First-principles data

C1 Fe4 Ga2 Mn2 [P4/mmm] by r2SCAN => Mn 3d orbital occupancy per atom 5.6, band center ε_3d − E$_F$ of occupied Mn states -3.07 eV, Fe 3d orbital occupancy per atom 6.7, band center ε_3d − E$_F$ of occupied Fe states -2.84 eV, Ga 4s orbital occupancy per atom 1.3, band center ε_4s − E$_F$ of occupied Ga states -7.64 eV